DFT results

PBEsol run on Pd7SnSb2 (space group I4/mmm) finished: density of states within about 0.4 eV of the Fermi level = 0.340 states/eV per atom
TM run on Ag2FeSnSe4 (space group Pmn21), Pb substituting for Sn, 1 of 4 replaced (remark: doubtful: it includes the strain energy of another functional's geometry) finished: substitution energy = 0.7 eV
HSE06 run on PbSnSTe (space group P21/m), (0 1 0) facet, t_film = 10.8 Å finished: electron affinity = 3.7 eV
PBEsol+DMFT run on NiTeO2 (space group R-3m), neutral O vacancy, periodic cell with 32 atoms finished: largest lasting moment of a d shell in the paramagnet = 1.867 μB, largest instantaneous moment of a d shell = 1.909 μB
SOGGA run on Hf4Pd (space group I4/mmm), Zr substituting for Hf (13-fold site), 1 of 20 replaced finished: density of states within about 0.4 eV of the Fermi level = 1.005 states/eV per atom
r²SCAN run on tetragonal AgGaS2, B substituting for Ga, 1 of 8 replaced finished: substitution energy = 1.4 eV
optB88-vdW run on SrNi4O8 (space group R-3m) (remark: doubtful: the cell's symmetry or starting geometry may have kept it from a lower structure) finished: density of states within about 0.4 eV of the Fermi level = 0.636 states/eV per atom, largest spin moment on one atom = 0.932 μB
MACE-MPA-0 (machine-learned potential) run on Ba3In2BiSb3 (space group Cm) finished: formation energy = -0.7 eV/atom
revTPSS run on Cs2AgAuTe2 (space group P-6m2), (11-20) facet, t_film = 9.5 Å finished: computed band gap = 2.0 eV
PET-OMat-S (machine-learned potential) run on CoPd3Se6 (space group R-3) finished: shear modulus (Hill average) = 17.80 GPa, Young's modulus (Hill average) = 46.03 GPa, elastic constant C11 = 98.49 GPa, elastic constant C12 = 46.97 GPa, elastic constant C13 = 23.56 GPa, elastic constant C33 = 28.79 GPa
r²SCAN run on Ga2Al3 (space group R-3m) finished: formation energy = 0.1 eV/atom
r²SCAN run on Zn12In (space group C2/m), neutral Zn vacancy (site 3 of 3), periodic cell with 26 atoms finished: mean outward shift of the defect site's first shell of neighbours = 0.017 Å, largest shift of a host atom = 0.682 Å
vdW-DF-cx run on Mg8In6AlCd (space group I4/mmm) (remark: doubtful: it includes the strain energy of another functional's geometry) finished: formation energy = -0.1 eV/atom
HISS run on Ti6Ga2C (space group Fm-3m), (111) surface, 4.7 Å film (remark: doubtful) finished: work function = 4.0 eV
PBEsol run on TiPdP, (001) film, about 11 Å thick (on the ordered crystal's own axes), with V for the outermost Ti finished: mean distance to the nearest neighbour = 2.413 Å, height between the outermost atoms = 9.228 Å, distance from a replaced site to the nearest atom of the rest of the film = 2.379 Å
OFR2 run on Zr3InC (space group Pm-3m) finished: density of states within about 0.4 eV of the Fermi level = 0.544 states/eV per atom